Computed values

| compound | space group | theory | remark | elastic constant C11 [GPa] | elastic constant C12 [GPa] | elastic constant C13 [GPa] | elastic constant C33 [GPa] | elastic constant C44 [GPa] |
|---|---|---|---|---|---|---|---|---|
| RbCuTiN2 | P-4m2 | PET-OMat-S+D3(BJ) (machine-learned potential) | doubtful: the cell is unstable against strain in DFT | 176.4 | 81.08 | 26.05 | 121.4 | -13.83 |